First-principles data

We ran MACE-MPA-0+D3(BJ) (machine-learned potential) on K2OsO2Br4 (space group I4/mmm) and found that its energy of formation is -1.35 eV/atom.

We ran WC on La2AgIn3 (space group P3m1) (at 1.5 GPa) and found that its calculated band gap is 0.00 eV.

When Cu2ZnPbS2Se2 (space group Fmm2) is calculated with optB88-vdW, the bulk modulus is 55 GPa.

When stannite Cu2ZnGeS4 is calculated with HSE, the calculated band gap is 1.77 eV. In experiments on it, the band gap is 2.25 eV (stannite, 300 K, direct).